First-principles data

Crystal	Space group	System	Method	Remark	Result
Ca5Ag	C2/m	neutral Ca vacancy (10-fold site), 36-atom cell, Ag-rich	optPBE-vdW	doubtful: it includes the strain energy of another functional's geometry	formation enthalpy 0.90 eV
SrAc2S2H4	I4/mmm	-	PET-MAD-S 1.6+D3(BJ) (machine-learned potential)	-	Voigt–Reuss–Hill shear modulus 43.10 GPa; Young's modulus (Voigt–Reuss–Hill average) 104.2 GPa; stiffness matrix element C11 137.0 GPa; stiffness matrix element C12 41.25 GPa; stiffness matrix element C13 29.69 GPa; stiffness matrix element C33 81.67 GPa